Simulation summary

InGaZnO4 with an amorphous structure, O atom (bonded to 2 In, 1 Ga and 1 Zn; 3.28 Å from the defect) at an O vacancy holding two H (charge +2; as one H on metal and a hydroxyl; the missing O was bonded to 2 Ga and 1 Zn; nearest metals Ga at 2.0 Å, Zn at 2.1 Å, Ga at 2.5 Å, Ga at 3.1 Å and In at 3.4 Å)
functional: r²SCAN
remark: such values missed their lab check; a learned potential made the glass
¹⁷O quadrupole coupling C_Q (eQV_zz/h): -2.57 MHz
η (EFG): 0.55

amorphous In-Ga-Zn-O (In:Ga:Zn = 1:1:2), O atom (bonded to 3 In and 1 Zn at 1.88 to 2.48 Å), defect-free, melt-quenched sample 2
functional: HSE06 on r²SCAN geometries
remark: such values missed their lab check; a learned potential made the glass
¹⁷O quadrupole coupling C_Q (eQV_zz/h): 4.08 MHz

amorphous In-Ga-Zn oxide (In:Ga:Zn = 1:3:6), O atom (bonded to 1 Ga and 3 Zn; 2.73 Å from the defect) at an O vacancy (charge 0; the missing O was bonded to 1 Ga and 3 Zn; nearest metals Zn at 1.5 Å, Zn at 1.6 Å, Zn at 1.9 Å, Ga at 2.6 Å and Zn at 3.1 Å)
functional: r²SCAN
remark: such values missed their lab check; a learned potential made the glass; includes a lasting rearrangement of the glass
¹⁷O quadrupole coupling C_Q (eQV_zz/h): -3.26 MHz
η (EFG): 0.63

amorphous In-Ga-Zn oxide (In:Ga:Zn = 4:2:3), O atom (bonded to 1 In, 2 Ga and 1 Zn at 1.91 to 2.31 Å), defect-free, quenched sample 3
functional: LAK on r²SCAN geometries
remark: such values missed their lab check; a learned potential made the glass; the sign means little, as η is near 1
¹⁷O quadrupole coupling C_Q (eQV_zz/h): 2.01 MHz

amorphous In-Ga-Zn oxide (In:Ga:Zn = 3:1:2), O atom (bonded to 2 In and 1 Ga; to 3 In and 1 Ga without the defect; 2.53 Å from the defect) at an O vacancy (charge +2; the missing O was bonded to 3 In and 1 Ga; nearest metals Ga at 2.2 Å, In at 2.3 Å, In at 2.4 Å, In at 2.5 Å and Zn at 3.2 Å)
functional: r²SCAN
remark: such values missed their lab check; a learned potential made the glass
¹⁷O quadrupole coupling C_Q (eQV_zz/h): 4.79 MHz
η (EFG): 0.21

amorphous InGaO_x (In/Ga = 1/5), O atom (bonded to 1 In and 2 Ga; 2.61 Å from the defect) at an O vacancy (charge 0; the missing O was bonded to 3 Ga; nearest metals Ga at 1.5 Å, Ga at 1.8 Å, Ga at 2.1 Å, Ga at 3.2 Å and Ga at 3.5 Å)
functional: LAK on r²SCAN geometries
remark: such values missed their lab check; a learned potential made the glass
¹⁷O quadrupole coupling C_Q (eQV_zz/h): 4.66 MHz

amorphous In-Ga-Zn-O (In:Ga:Zn = 2:3:1), O atom (bonded to 1 In, 1 Ga and 1 Zn at 1.83 to 2.13 Å), defect-free, melt-quenched sample 1
functional: r²SCAN with semicore states
remark: such values missed their lab check; a learned potential made the glass
¹⁷O quadrupole coupling C_Q (eQV_zz/h): 4.05 MHz

amorphous In2O3, O atom (bonded to 4 In; 2.21 Å from the defect) at interstitial H (charge -1; as a hydroxyl; nearest metals In at 2.6 Å, In at 2.7 Å, In at 2.7 Å, In at 2.8 Å and In at 2.9 Å)
functional: HSE06 on r²SCAN geometries
remark: such values missed their lab check; a learned potential made the glass; it may ionize in a larger cell; metals trap two of the electrons, and in HSE06 such forms are almost never as stable as charge +1
¹⁷O quadrupole coupling C_Q (eQV_zz/h): 1.25 MHz